DFT results

crystal & space group & case & theory & result \\
\hline
BaCaAl$_7$Ga & P2 & (010) in-plane biaxial strain of +1% & SevenNet-l3i5 (machine-learned potential) & E$_{strained}$ − E$_{unstrained}$ 0.976 meV atom⁻¹; average in-plane stress (tensile positive) 0.688 GPa \\
Sn$_2$Si$_3$Ge$_5$ & Imm2 & under uniaxial strain of +3% in the [010] direction, other dimensions fixed & vdW-DF-cx & E$_{strained}$ − E$_{unstrained}$ 8.251 meV atom⁻¹; uniaxial stress (+ tensile, − compressive) 3.410 GPa \\
Pb$_2$SnTiO$_6$ & Amm2 & (001) in-plane biaxial strain of -0.5% & PET-OMAD-S (machine-learned potential) & E$_{strained}$ − E$_{unstrained}$ 0.426 meV atom⁻¹; average in-plane stress (tensile positive) -1.043 GPa \\
HfTiNbN$_3$ & P$\bar{3}$m1 & uniaxial strain ε = -1.5% along [0001] & PET-OMat-S (machine-learned potential) & E$_{strained}$ − E$_{unstrained}$ 1.877 meV atom⁻¹; uniaxial stress (+ tensile, − compressive) -3.788 GPa \\